Simulation summary

When CsKS in Pnma, #62 is calculated with DFT-r2SCAN, the threshold energy for strong absorption (10 per micrometer) is 3.910 eV, the reflectance R at λ = 589 nm is 11.49 %, the real part of the complex refractive index at 589 nm is 2.026, the imaginary part of the refractive index at 589 nm is 0.000, the real part of the complex refractive index at 193 nm is 1.528 and the imaginary part of the refractive index at 193 nm is 1.120.